Computed values

Q: What does r²SCAN give for BiSrBaCs3O6 (C2)?
A: The volume is 21 Å³ per atom.

Q: What does r²SCAN give for SrBiCuS3 (Pnma)?
A: The energy of formation is -1.1 eV per atom.

Task: estimate the r2SCAN+D4 result for SbSe (R-3m).
Answer: volume 27 Å³ per atom

Task: estimate the r2SCAN+rVV10 result for Tl2CN2 (I4/mmm).
Answer: energy of formation 0.2 eV per atom